crystal; case; theory; remark; result
amorphous SiO2 with 4.1 OH per nm²; inhibitor layer of benzaldehyde (bound by benzaldehyde + H* → C7H7O*), 1.45 nm² cell, 0.7 molecules per nm²; r2SCAN+rVV10; "one patch of a glass that a learned potential made; the slab has a lower form; this layer may not form"; "HOMO level of the slab relative to vacuum -6.81 eV; energy of the slab's lowest empty electronic level with the vacuum level at zero -1.83 eV"
initially bare amorphous InGaZnO4, after replacing 1.7 O per nm² by 2 F each; 1.16 nm² cell; HSE06//r2SCAN+rVV10; one patch of a glass that a learned potential made; "slab VBM vs. vacuum -8.23 eV; lowest empty electronic level of the slab, measured from vacuum -5.13 eV"
non-crystalline HfO2 with 6.7 surface OH groups per square nanometer; full inhibitor layer of pyridine (bound by pyridine → pyridine*), 1.19 nm² periodic slab, molecular surface concentration 1.7 nm⁻²; r2SCAN+rVV10; "one more molecule would fit; one patch of a glass that a learned potential made; this layer may not form"; "HOMO level of the slab relative to vacuum -4.49 eV; energy of the slab's lowest empty electronic level with the vacuum level at zero -1.83 eV"
amorphous Si3N4 with 4.3 NH2 and 4.3 NH per nm²; etch step (*N)3Si(NH2) + HF(g) + NH3(g) → (*N)2SiF(NH2) + *NH + NH3(g) (HF breaking the Si-N back bond, with NH3 as the proton's relay), at the Si that starts bonded to N at 1.72, N at 1.75, N at 1.77 and N at 1.77 Å, whose 1.77 Å bond breaks, 1.16 nm² cell; r2SCAN+rVV10; "one patch of a glass that a learned potential made; one site of one small amorphous model; the surface is metastable, as it has a lower form"; "energy of the highest occupied state of the initial slab, referenced to vacuum -4.52 eV; vacuum-aligned LUMO level of the starting slab -0.78 eV"
Ge(100)-(2×1), with one H on each dimer atom; 1.28 nm² cell; r2SCAN+rVV10; -; "HOMO level of the slab relative to vacuum -4.93 eV; energy of the slab's lowest empty electronic level with the vacuum level at zero -3.54 eV"
H-Si(111) surface; reaction SiH3(g) + H* → SiH4(g) (abstraction by a radical) at a surface Si atom, cell area 1.15 nm²; r2SCAN+rVV10; its k-points omit Γ, so the gap may be too wide; "energy of the slab's highest occupied state with respect to vacuum prior to reaction -5.00 eV; E_LUMO − E_vac of the slab before reaction -3.74 eV; E_HOMO − E_vac of the slab after the reaction step with any gaseous product removed -5.02 eV; energy of the slab's lowest unoccupied state relative to the vacuum level after reaction and removal of any gas-phase product -3.98 eV"
amorphous Al2O3 with 7.2 F per nm²; etch step *AlF2 + *O + HF(g) + HF(g) → *AlF2-F + *O-H + HF(g) (HF splitting its H-F bond over AlF2 and O, with a second HF as the proton's relay), at a site with one Al that starts bonded to F at 1.65, F at 1.72, O at 1.79 and O at 1.82 Å, 1.11 nm² cell; r2SCAN+rVV10; "one patch of a glass that a learned potential made; one site of one small amorphous model; the product has a lower form; the surface is metastable, as it has a lower form"; "vacuum-referenced energy of the slab's highest occupied state after reaction and desorption of any volatile product -8.14 eV; slab LUMO energy vs. vacuum after reaction, with any gas-phase product removed -4.06 eV; change in outward dipole moment per cell after the reaction step and removal of any gaseous product, relative to the surface before the step -0.08 e Å"
hydroxylated bixbyite In2O3 (111) slab, 3.4 bridging OH per nm², 3.4 OH per nm² replaced by F; 1.78 nm² supercell; HSE06//r2SCAN+rVV10; -; "slab VBM vs. vacuum -7.96 eV; lowest empty electronic level of the slab, measured from vacuum -5.22 eV"